{"compound": "alpha-alumina", "space_group": "R3̄c", "system": "interstitial Ir, net spin 1 μB at charge +2 and 0 μB at charge +1", "method": "r²SCAN", "remark": "this method missed its lab check", "(+1/+2) defect level above the top of the valence band [eV]": 3.78, "(+1/+2) defect level below the bottom of the conduction band [eV]": 3.37}
{"compound": "gallium nitride (GaN)", "system": "Sn dopant on a Ga site paired with a Ga monovacancy, net spin 2 μB at charge 0 and 1 μB at charge -1", "method": "HSE06", "(-1/0) defect level above the top of the valence band [eV]": 1.53, "(-1/0) defect level below the bottom of the conduction band [eV]": 1.69}
{"compound": "bixbyite In2O3", "space_group": "Ia-3", "system": "Br on O's site", "method": "r²SCAN with HSE06 band edges + a hydrogenic model with r²SCAN's band mass", "remark": "the host's gap may be too narrow; this method missed its lab check", "(0/+1) defect level above the top of the valence band [eV]": 2.58, "(0/+1) defect level below the bottom of the conduction band [eV]": 0.03}
{"compound": "Al₃N₄Y", "space_group": "Cm", "system": "Fe dopant on an Al site, an ordered alloy, on the 2a site with 4 N neighbours at a mean 1.96 Å", "method": "r²SCAN with HSE06 band edges", "remark": "less sure for a partly filled d or f shell; the host's gap may be too narrow; this method missed its lab check", "(+1/+2) defect level above the top of the valence band [eV]": 0.53, "(+1/+2) defect level below the bottom of the conduction band [eV]": 3.18, "(0/+1) defect level above the top of the valence band [eV]": 0.77, "(0/+1) defect level below the bottom of the conduction band [eV]": 2.94, "(-1/0) defect level above the top of the valence band [eV]": 2.66, "(-1/0) defect level below the bottom of the conduction band [eV]": 1.05}
{"compound": "ferroelectric orthorhombic hafnium oxide", "system": "As dopant on an O site, on the 4a site with 3 Hf + 1 O neighbours at a mean 2.21 Å", "method": "r²SCAN with HSE06 band edges", "remark": "an unsure finite-size correction; the host's gap may be too narrow; this method missed its lab check", "(+3/+5) defect level above the top of the valence band [eV]": 2.17, "(+3/+5) defect level below the bottom of the conduction band [eV]": 3.92}
{"compound": "zinc-blende Si₀.₅Ge₀.₅", "system": "Sb dopant on a Si site paired with a Ge monovacancy, an ordered alloy, net spin 1 μB at charge 0 and 0 μB at charge -1", "method": "DD-r²SCAN", "remark": "the same atoms are lower as another defect; may be a broken-symmetry spin state; it has rearranged away from the named sites", "(-1/0) defect level above the top of the valence band [eV]": 0.73, "(-1/0) defect level below the bottom of the conduction band [eV]": 0.37}
{"compound": "free-standing monolayer phosphorene with an Ni adatom", "method": "r²SCAN+rVV10", "remark": "such values missed their lab check", "(0/+1) defect level above the top of the valence band [eV]": -0.29, "(0/+1) defect level below the bottom of the conduction band [eV]": 1.33, "(+1/0) charge transition level relative to the vacuum level [eV]": -5.49}
{"compound": "zinc-blende InAs", "space_group": "F-43m", "system": "Br on As's site", "method": "HSE06 + a hydrogenic model with r²SCAN's band mass", "remark": "spin-orbit coupling matters here, and is left out; this method missed its lab check", "(+1/+2) defect level above the top of the valence band [eV]": 0.42, "(+1/+2) defect level below the bottom of the conduction band [eV]": 0.01, "(0/+1) defect level above the top of the valence band [eV]": 0.43, "(0/+1) defect level below the bottom of the conduction band [eV]": 0.00}
{"compound": "α-silicon nitride", "system": "Cr dopant on a Si site, on the 6c site with 4 N neighbours at a mean 1.74 Å", "method": "DD-RSH-CAM", "remark": "a lower state may be missing; less sure for a partly filled d or f shell; this method missed its lab check", "(-2/-1) defect level above the top of the valence band [eV]": 5.02, "(-2/-1) defect level below the bottom of the conduction band [eV]": 2.24}
{"compound": "alpha-quartz germanium dioxide", "space_group": "P3₁21", "system": "F dopant on an O site", "method": "G₀W₀@r²SCAN + r²SCAN relaxation energies", "remark": "the host's gap may be too narrow; the carriers probably lie mostly on the host's atoms; not converged with the cell's size; not checked against measurements", "(-1/+1) defect level above the top of the valence band [eV]": 4.84}
{"compound": "single Nb-for-W substitution in a freestanding 2H-WSe₂ monolayer strained in plane to εxx = εyy = +2%", "method": "rev-vdW-DF2", "remark": "a carrier spreads over the cell; such values missed their lab check", "(-1/0) defect level above the top of the valence band [eV]": 0.42, "(-1/0) defect level below the bottom of the conduction band [eV]": 0.94, "(0/-1) charge transition level relative to the vacuum level [eV]": -4.98}
{"compound": "h-boron nitride", "space_group": "P6₃/mmc", "system": "C dopant on a B site", "method": "G₀W₀@r²SCAN + r²SCAN+rVV10 relaxation energies", "remark": "the host's gap may be too narrow; not converged with the cell's size; not checked against measurements", "(0/+1) defect level above the top of the valence band [eV]": 3.93, "(-1/0) defect level above the top of the valence band [eV]": 5.99}
{"compound": "2H-tungsten disulfide", "space_group": "P6₃/mmc", "system": "Be dopant on a W site", "method": "HSE06", "remark": "a lower state may be missing", "(-1/0) defect level above the top of the valence band [eV]": 0.34, "(-1/0) defect level below the bottom of the conduction band [eV]": 1.25, "(-2/-1) defect level above the top of the valence band [eV]": 1.03, "(-2/-1) defect level below the bottom of the conduction band [eV]": 0.56}
{"compound": "Ni dissolved interstitially in a-SiCN:H with 39% H", "system": "mean over cells' lowest sites", "method": "DD-PBE0 on r²SCAN geometries", "remark": "not checked against measurements; the glass is a bond-switching model", "(0/+1) defect level above the top of the valence band [eV]": 2.85}
{"compound": "4H-silicon carbide", "system": "Pt dopant on a Si site, on the hexagonal site of Si, net spin 1 μB at charge +1 and 2 μB at charge 0", "method": "DD-r²SCAN", "remark": "the spin is unsure", "(0/+1) defect level above the top of the valence band [eV]": 1.27, "(0/+1) defect level below the bottom of the conduction band [eV]": 2.23}
{"compound": "Si2ON2", "space_group": "Cmc21", "system": "Au on Si's site", "method": "HSE06", "remark": "spin-orbit coupling matters here, and is left out; less sure for a partly filled d or f shell; the host's gap may be too narrow", "(-3/-2) defect level above the top of the valence band [eV]": 4.35, "(-3/-2) defect level below the bottom of the conduction band [eV]": 2.25}
{"compound": "wurtzite beryllium oxide", "system": "interstitial H", "method": "DD-RSH-CAM", "remark": "the host's gap may be too wide; this method missed its lab check", "(-1/+1) defect level above the top of the valence band [eV]": 7.03, "(-1/+1) defect level below the bottom of the conduction band [eV]": 4.64}
{"compound": "an adatom of Al on free-standing monolayer 1T-SnSe2", "method": "rev-vdW-DF2", "remark": "a shallow level, mostly set by the cell's size; depends on the cell's size; such values missed their lab check", "(0/+1) defect level above the top of the valence band [eV]": 0.39, "(0/+1) defect level below the bottom of the conduction band [eV]": 0.32, "(+1/0) charge transition level relative to the vacuum level [eV]": -5.79}
{"compound": "magnesium oxide (MgO)", "system": "P dopant on a Mg site", "method": "r²SCAN with HSE06 band edges", "remark": "an unsure finite-size correction; the host's gap may be too narrow", "(+1/+3) defect level above the top of the valence band [eV]": 3.34, "(+1/+3) defect level below the bottom of the conduction band [eV]": 3.20}
{"compound": "Ti on Mo's site in free-standing monolayer 2H-MoTe2", "method": "dielectric-dependent range-separated hybrid r²SCAN", "remark": "such values missed their lab check", "(-2/-1) defect level above the top of the valence band [eV]": 1.51, "(-2/-1) defect level below the bottom of the conduction band [eV]": 0.39, "(-1/-2) charge transition level relative to the vacuum level [eV]": -3.88}
{"compound": "cubic diamond (carbon)", "system": "F substitutional", "method": "r²SCAN with HSE06 band edges", "remark": "the host's gap may be too narrow", "(-1/0) defect level above the top of the valence band [eV]": 3.63, "(-1/0) defect level below the bottom of the conduction band [eV]": 1.67}
{"compound": "diamond-cubic Ge", "space_group": "Fd-3m", "system": "Pt on Ge's site, net spin 1 μB at charge -1 and 0 μB at charge -2", "experiment": "Ge (Fd-3m): defect level above the valence band 0.58 eV (for Pt, acceptor, second ionization level), defect level below the conduction band 0.2 eV (for Pt, second acceptor level)", "method": "HISS", "remark": "the spin is unsure; this method missed its lab check", "(-2/-1) defect level above the top of the valence band [eV]": 0.85, "(-2/-1) defect level below the bottom of the conduction band [eV]": 0.22}
{"compound": "single fluorine atom adsorbed on a suspended GaS monolayer", "method": "HSE06", "remark": "the same atoms are lower as another defect; such values missed their lab check", "(0/+1) defect level above the top of the valence band [eV]": 1.39, "(0/+1) defect level below the bottom of the conduction band [eV]": 1.85, "(+1/0) charge transition level relative to the vacuum level [eV]": -5.39, "(-1/0) defect level above the top of the valence band [eV]": 1.94, "(-1/0) defect level below the bottom of the conduction band [eV]": 1.30, "(0/-1) charge transition level relative to the vacuum level [eV]": -4.84}
{"compound": "NH3 on S's site in free-standing monolayer 2H-MoS2", "method": "r²SCAN+rVV10", "remark": "the same atoms are lower as another defect; such values missed their lab check", "(0/+1) defect level above the top of the valence band [eV]": 0.28, "(0/+1) defect level below the bottom of the conduction band [eV]": 1.49, "(+1/0) charge transition level relative to the vacuum level [eV]": -5.88, "(-1/0) defect level above the top of the valence band [eV]": 1.64, "(-1/0) defect level below the bottom of the conduction band [eV]": 0.13, "(0/-1) charge transition level relative to the vacuum level [eV]": -4.52}
{"compound": "silicon (Si)", "system": "Au substitutional", "experiment": "Si (Fd-3m): defect level above the valence band 0.35 eV (for Au, donor), defect level below the conduction band 0.76 eV (for Au, donor), defect level above the valence band 0.61 eV (for Au, acceptor, substitutional), defect level below the conduction band 0.54 eV (for Au, acceptor, Au0/Au-)", "method": "HSE06", "remark": "spin-orbit coupling matters here, and is left out; less sure for a partly filled d or f shell", "(0/+1) defect level above the top of the valence band [eV]": 0.33, "(0/+1) defect level below the bottom of the conduction band [eV]": 0.81, "(-1/0) defect level above the top of the valence band [eV]": 0.71, "(-1/0) defect level below the bottom of the conduction band [eV]": 0.43}
{"compound": "Se-substitutional C in freestanding ML InSe", "method": "dielectric-dependent range-separated hybrid r²SCAN", "remark": "the defect holds the carrier little better than the perfect sheet does; a lower state was found; a charge is only barely stable; such values missed their lab check", "(+1/+2) defect level above the top of the valence band [eV]": 0.30, "(+1/+2) defect level below the bottom of the conduction band [eV]": 2.87, "(+2/+1) charge transition level relative to the vacuum level [eV]": -6.64}
{"compound": "baddeleyite (zirconia)", "system": "Ge dopant on a Zr site", "method": "HSE06", "remark": "the carriers may be the host's own; a charge may not be stable; the host's gap may be too narrow", "(0/+2) defect level above the top of the valence band [eV]": 1.03, "(0/+2) defect level below the bottom of the conduction band [eV]": 4.24}
{"compound": "hexagonal cadmium selenide", "system": "interstitial H", "method": "r²SCAN+rVV10 with HSE06 band edges", "remark": "spin-orbit coupling matters here, and is left out; a charge may not be stable", "(-1/0) defect level above the top of the valence band [eV]": 1.58, "(-1/0) defect level below the bottom of the conduction band [eV]": 0.01}
{"compound": "2H-molybdenum diselenide", "system": "Ti dopant on a Mo site", "method": "r²SCAN+rVV10 with HSE06 band edges", "remark": "less sure for a partly filled d or f shell; a lower state may be missing; this method missed its lab check", "(-1/0) defect level above the top of the valence band [eV]": 0.34, "(-1/0) defect level below the bottom of the conduction band [eV]": 1.05}
{"compound": "rhombohedral Bi2Te3", "space_group": "R-3m", "system": "Cr on Bi's site", "method": "HSE06", "remark": "spin-orbit coupling matters here, and is left out; less sure for a partly filled d or f shell; this method missed its lab check", "(-1/0) defect level above the top of the valence band [eV]": 0.56, "(-1/0) defect level below the bottom of the conduction band [eV]": 0.27}
{"compound": "ferroelectric lithium tantalate", "system": "interstitial P", "method": "DD-RSH-CAM", "remark": "a lower state may be missing; an unsure finite-size correction; this method missed its lab check", "(+3/+5) defect level above the top of the valence band [eV]": 4.40, "(+3/+5) defect level below the bottom of the conduction band [eV]": 2.22}
{"compound": "zinc oxide (ZnO)", "system": "Zn monovacancy paired with interstitial H, in its lowest form at each charge", "method": "HSEsol", "remark": "not checked against measurements", "(0/+1) defect level above the top of the valence band [eV]": 0.14, "pressure derivative of the (+1/0) level position above the valence-band maximum [meV/GPa]": -21, "pressure dependence of the (+1/0) level depth below EC, d(EC − ET)/dP [meV/GPa]": 36}